Computed values

| compound | theory | remark | result |
|---|---|---|---|
| P2_12_12_1 KAs (001) on I-42d CuInS2 (110) | r2SCAN+rVV10 | - | W_sep 0.717 J/m^2; minimum distance across the interface d_min 2.70 angstrom; dipole-induced potential shift at the interface -3.03 eV |
| Pnma Co2Si (101) on P6_3/mmc SrCuAs (11-20) | r2SCAN+rVV10 | this method failed a lab check: work of separation | W_sep 2.30 J/m^2 |
| Fd-3m LaRh2(110) on Pm-3m Sr3BiN(110) | r2SCAN+rVV10 | this method failed a lab check: work of separation | W_sep 2.01 J/m^2 |
| Pnma Ni2Ge (001) on Fm-3m CaF2 (111) | r2SCAN+rVV10 | this method failed a lab check: work of separation | W_sep 0.569 J/m^2 |
| P6_3/mmc InGaO3 (0001) on R-3m Ba3P2O8 (0001) | r2SCAN+rVV10 | - | W_sep 0.274 J/m^2; minimum distance across the interface d_min 3.00 angstrom; dipole-induced potential shift at the interface 1.53 eV |
| P6_3/m LaBr3 (10-10) on R-3m YOF (01-12) | r2SCAN+rVV10 | - | W_sep 0.166 J/m^2; minimum distance across the interface d_min 2.93 angstrom; dipole-induced potential shift at the interface -0.194 eV |
| P-6m2 WC (10-10) on Immm LiC (101) | r2SCAN+rVV10 | this method failed a lab check: work of separation | W_sep 0.387 J/m^2 |
| P-4m2 AlInP2(100) [zincblende (110)] on P21/c LaVO4(010), fit 2 | r2SCAN+rVV10 | - | W_sep 0.971 J/m^2; minimum distance across the interface d_min 1.70 angstrom; dipole-induced potential shift at the interface 1.04 eV |
| R-3m KPrO2 (0001) on I-42d CuGaS2 (101), fit 2 | r2SCAN+rVV10 | - | W_sep 0.194 J/m^2; minimum distance across the interface d_min 3.09 angstrom; dipole-induced potential shift at the interface -2.10 eV |
| C2/m HgCdO2 (010) on P-1 In4Sn3O12 (01-1) | r2SCAN+rVV10 | - | W_sep 1.17 J/m^2; minimum distance across the interface d_min 2.11 angstrom; dipole-induced potential shift at the interface -1.03 eV |
| Cmcm BaZnOS (010) on R-3m AgInO2 (11-20) | r2SCAN+rVV10 | - | W_sep 0.826 J/m^2; minimum distance across the interface d_min 2.53 angstrom; dipole-induced potential shift at the interface 0.630 eV |
| P2_13 CoSi (100) on Im-3m Cs (100) | r2SCAN+rVV10 | - | W_sep 0.852 J/m^2; minimum distance across the interface d_min 3.12 angstrom; contact potential across the interface 2.55 eV |
| I4/mcm Zr2Ni(101) on P-6m2 MoP(10-11) | r2SCAN+rVV10 | - | W_sep 4.14 J/m^2; minimum distance across the interface d_min 2.52 angstrom; contact potential across the interface -0.836 eV |
| Fm-3m K2PtCl6 (111) on F-43m AlSb (110) | r2SCAN+rVV10 | - | W_sep 0.471 J/m^2; minimum distance across the interface d_min 2.14 angstrom; dipole-induced potential shift at the interface 0.271 eV |
| Fm-3m Ag (111) on Pnma Ba3GeO (010) | r2SCAN+rVV10 | this method failed a lab check: work of separation | W_sep 0.883 J/m^2 |
| P4/mmm TiAl (001) on Fm-3m CaSe (100) | r2SCAN+rVV10 | this method failed a lab check: work of separation | W_sep 1.33 J/m^2 |
| Fm-3m ZrB12 (111) on Pm-3m MgPd (111) | r2SCAN+rVV10 | - | W_sep 3.16 J/m^2; minimum distance across the interface d_min 2.23 angstrom; contact potential across the interface 1.20 eV |
| Pm-3m YMg (110) on P6_3/mmc Ti (10-11) | r2SCAN+rVV10 | - | W_sep 2.91 J/m^2; minimum distance across the interface d_min 2.90 angstrom; contact potential across the interface -0.254 eV |
| I4/mmm NbPd3 (001) on P6_3/mmc WSe2 (0001) | r2SCAN+rVV10 | this method failed a lab check: work of separation | W_sep 1.24 J/m^2 |
| P4/nmm LaOBr (001) on F-43m ScAuSn (100) | r2SCAN+rVV10 | - | W_sep 0.288 J/m^2; minimum distance across the interface d_min 3.09 angstrom; dipole-induced potential shift at the interface -0.395 eV |
| I4_1/amd YSi2 (103) on P4/mbm Nb3B2 (100) | r2SCAN+rVV10 | - | W_sep 3.54 J/m^2; minimum distance across the interface d_min 2.02 angstrom; contact potential across the interface 0.933 eV |
| Pnma CaTiO3 (001) on R-3m KPrO2 (10-14) | r2SCAN+rVV10 | - | W_sep 0.731 J/m^2; minimum distance across the interface d_min 1.83 angstrom; dipole-induced potential shift at the interface 1.89 eV |
| P4/mmm TiAlN2(001) [rock salt (100)] on P42/mnm RuO2(110) | r2SCAN+rVV10 | - | W_sep 3.45 J/m^2; minimum distance across the interface d_min 1.73 angstrom; contact potential across the interface -2.84 eV |
| Pbam Bi2Al4O9 (100) on F-43m InP (110) | r2SCAN+rVV10 | - | W_sep 0.644 J/m^2; minimum distance across the interface d_min 2.10 angstrom; dipole-induced potential shift at the interface -1.21 eV |